DFT results

SnSbTe (R-3m)
functional: r2SCAN+rVV10
D_calc: 5.92 g/cm^3
energy above the convex hull of competing phases: 71 meV per atom
atomization energy per atom: 3.04 eV per atom
total DOS at the Fermi energy: 0.22 per eV per atom

Hf₂FeAs₂ (P6₃/mmc)
functional: r2SCAN meta-GGA
E_f: -0.75 eV per atom